| Formula | Space group | Case | Functional | Remark | ω$_{max}$(Γ) [cm-1] |
|---|---|---|---|---|---|
| ordered PbS$_{0.5}$Se$_{0.5}$ | P2/m, No. 10 | +2% biaxial strain in the (010) plane | PBEsol | without LO-TO splitting | 206 |
| AgB$_3$P$_3$ | Pm, No. 6 | - | PET-OMAD-S (machine-learned potential) | without LO-TO splitting | 1021 |
| ordered ZnSe$_{0.5}$Te$_{0.5}$ | R3m, No. 160 | +1% uniaxial strain along [0001] | RPBE | without LO-TO splitting | 188 |
| MnFe intermetallic | P4/mmm, No. 123 | -3% biaxial strain in the (100) plane | PBEsol | doubtful; without LO-TO splitting | 218 |
| SnHfGe$_2$O$_8$ | Cmm2, No. 35 | +0.75% biaxial strain in the (001) plane | PBEsol | without LO-TO splitting | 789 |
| 1T-TiSSe | P3m1 | - | optB88-vdW | without LO-TO splitting | 345 |
| zirconium ruthenium nitride ZrRuN$_2$ | R$\bar{3}$m, No. 166 | +1.2% shear strain between [0001] and [1-100] | r2SCAN | without LO-TO splitting | 605 |
| ScPO4 | I-4 | +2.4% biaxial strain in the (001) plane, other dimensions held | PBE | without LO-TO splitting | 1001 |
| Si$_3$C$_5$ | P$\bar{4}$3m, No. 215 | - | PBE | without LO-TO splitting | 882 |
| Ag$_4$OS | P$\bar{4}$3m, No. 215 | - | PBE | without LO-TO splitting | 472 |
| ZrSiC$_2$ | R3m, No. 160 | +0.8% uniaxial strain along [0001] | PBEsol | without LO-TO splitting | 753 |
| ZnCdGaSc3O8 | R3m | - | r2SCAN+D3(BJ) | without LO-TO splitting | 685 |